First-principles data

formula; space group; case; theory; remark; result
H2O adsorbed on AlN(10-10), with one F on each top Al and one H on each top N; -; coverage 1.08 per nm², intact; r²SCAN+rVV10; -; "q_ads (Bader, net) 0.03 e; vacuum level shift upon adsorption -0.75 eV"
WSi₂; I4/mmm; Cu_Si center; PBEsol + defect scattering theory; "not checked against measurements; only the initial slope, as a whole at.% may add far less; may not be converged with the cell's size"; average residual resistivity per at.% over crystal directions, dilute limit 55.5 μΩ cm per at.%
hydroxyl-covered (0001) face of alpha-Al₂O₃ bearing 15.3 bridged OH groups per square nanometre; -; "surface O atom (bonded to 2 H and 2 Al; donating an H bond to I, donating 2 H bonds to O; level with the adsorbate-free surface's top heavy atom) beside reacted HI (split into I (with no bond to the surface) and H (on O)), coverage = 0.73/nm2"; PBEsol ΔSCF on r²SCAN+rVV10 geometries; "its lab check passed, but had no case like this; other products may be lower"; "oxygen 1s ionisation energy referred to the adsorbate-free surface's vacuum level after calibration against a single measured line 537.41 eV; O 1s binding energy shift relative to the substrate peak 3.07 eV"
hydroxylated α-cristobalite SiO₂(101) (single silanols, 4.9 OH/nm²); -; "Ti atom (in C3H11HfO6Ti; bonded to 4 O) of the adsorbed product of the step Hf-O-H* + Ti(OMe)4 → Hf-O-Ti(OMe)3* + MeOH (earlier: HfCl4 binds at O-H and loses Cl as HCl, then H2O replaces the grafted group's Cl with OH, releasing HCl (three times)), coverage = 0.61/nm2"; r²SCAN on r²SCAN+rVV10 geometries; the product may have lower forms; "Ti Bader charge (ground state) 2.22 e; Q_Bader of Ti (final state, incl. core-hole charge) 2.02 e; adsorbate Bader electron gain in the core-hole state (overstates charge transfer) 0.12"
MoO(NH₂)Cl₄* + H* → MoO(NH₂)Cl₃* + HCl* on the Mo/N-terminated β-Mo₂N(001) surface; -; -; RPBE//rev-vdW-DF2; "a much lower path may exist; only an estimate, as no saddle converged"; activation energy relative to the separately adsorbed reactants 1.31 eV
monoclinic (P21/c) ZrO2 with Y on 3.12% of the cation sites and F on 1.56% of the anion sites; -; stress-free, one quasi-random Zr31YO63F cell; DFT-LDA; -; "mean static dielectric constant at fixed strain 19.2; lowest eigenvalue of the clamped static dielectric tensor 15.8; middle principal static relative permittivity at fixed strain 20.1; ε_max^S (static, largest principal value) 21.8"
beta-Si3N4; P63/m; P on Si's site next to interstitial H, charge 0, Cs symmetry, atom: the defect's H, with 1 N as neighbours; r2SCAN meta-GGA; -; "single-atom spring constant k_max along the stiffest direction with all other atoms clamped 46.3 eV/Å²; middle eigenvalue of the on-site force-constant matrix with all other atoms held fixed 3.90 eV/Å²; smallest eigenvalue of the on-site force-constant matrix with all other atoms held fixed 0.50 eV/Å²; ΔZPE (H − D, harmonic approximation) 87 meV"
4H-SiC; P6₃mc; (Hᵢ + P_C) complex, 4H polytype, charge +1, spin 1/2, on the hexagonal site of C, about Cs symmetry, nucleus: Si with 3 C at 1.85 to 1.86 Å, 1 H at 1.95 Å and 1 P at 2.16 Å, 1.95 Å from the atom with the most spin; DD-PBE0 on HSE06 geometries; this charge is never the stable one; Voronoi spin population of the atom 0.047 electrons
gas-phase reaction GaCl2Br → GaClBr + Cl; -; -; r²SCAN-D4//PBE0-D3(BJ); not checked against measurements; bond dissociation enthalpy, ΔH_298 392.3 kJ mol⁻¹
amorphous InGaZnO_x (In/Ga/Zn molar ratio 10/1/1); -; "In atom (neighbours O at 2.08, 2.11, 2.21 and 2.39 Å; H at 1.80 Å; nearest metal Ga at 3.29 Å; 1.8 Å from the defect) at interstitial H (charge -1; as H on metal; nearest metals In at 1.8 Å, In at 2.7 Å, In at 2.7 Å, In at 3.1 Å and In at 3.1 Å)"; r2SCAN meta-GGA; "not checked against measurements; a learned potential made the glass; usually not the lowest form at this charge; without the cell's charged background, about 0.2 eV higher per unit of positive charge; with the core hole its sign may differ"; "In 1s binding energy shift in the initial-state approximation, relative to the In mean in the pristine film 0.14 eV; initial-state contribution to the In 1s binding energy shift, referenced to the same atom with no defect present -0.51 eV"
gaseous Co(SiH3)(CO)4; -; name: tetracarbonyl(silyl)cobalt; binary-encounter-Bethe (BEB) theory on Hartree-Fock orbitals with an ωB97M-V threshold; "not checked against measurements; its ionization threshold is unsure; Hartree-Fock's electronic state may differ from DFT's"; "maximum total electron-impact ionization cross section 16.2 Å²; electron energy at the ionization cross section maximum 96 eV"
Cl-covered Si(001)-2×1, strained by +1.5% in its plane; -; "reaction SiH4(g) + Cl* → H* + SiH3Cl(g) (exchange with a surface group; the two bonds swap partners) at a surface Si atom, 2.44 nm² cell"; r²SCAN+rVV10; not checked against measurements; "activation barrier relative to the adsorbed state 1.52 eV; ΔE‡ measured from the infinitely separated reactants 1.39 eV; Eb,rev referenced to the adsorbed products 1.41 eV; overall reaction barrier, maximum energy rise from any state to a subsequent state, including product desorption 1.52 eV"